[r²SCAN+rVV10] WSi₂(110)/wz-Al₀.₈₆Sc₀.₁₄N(0001)/WSi₂(110) stack in short circuit, 8 cation planes thick, ordered alloy with zigzag chains of the rarer cation, tetragonal WSi2 strained to fit the film, abrupt single-domain model, at the interface that the polarization points away from (remark: not checked against measurements; the electrode is strained by up to 7.7%; an electrode reconstructed): number of contacts per unit area between film N and electrode Si atoms = 6.6 per nm², smallest interatomic separation between film-side N and electrode-side Si = 1.81 angstrom, average N(film)–Si(electrode) bond length = 1.82 angstrom, number of contacts per unit area between film N and electrode W atoms = 4.9 per nm², smallest interatomic separation between film-side N and electrode-side W = 2.15 angstrom, average N(film)–W(electrode) bond length = 2.27 angstrom